First-principles data

## orthorhombic LiAg2PO4 in Pmn21
a calculation of effective masses (r2SCAN on HSE06's structure, without spin-orbit coupling) results
holes' distance to the next band at their edge: 0.05 eV

## tetragonal Ta9VO25 in I-4
a calculation of effective masses (r2SCAN on HSE06's structure, without spin-orbit coupling) results
holes' distance to the next band at their edge: 0.14 eV